## HfTa₃Si₂ (space group Fmm2)
r2SCAN results
volume: 16.5 Å³ per atom

## Ba₂S₃ (space group I4₁md)
an estimate of the branch point (r²SCAN) results
height of the branch point above the valence-band top: 1.22 eV

## TiN(100)/VFeSb(100)
r²SCAN+rVV10 results
remark: this method failed a lab check: work of separation
work of separation: 2.56 J/m²

## rhombohedral Al₂O₃(011̄2) covered by trigonal SiO₂(011̄1), lattice match 2
r²SCAN+rVV10 with HSE06 band edges results
valence offset (film less substrate): -0.138 eV
conduction offset (film less substrate): -0.470 eV